Simulation summary

When orthorhombic AgAsS (Pnma) is calculated with HSE06 hybrid DFT, the calculated band gap is 0.62 eV.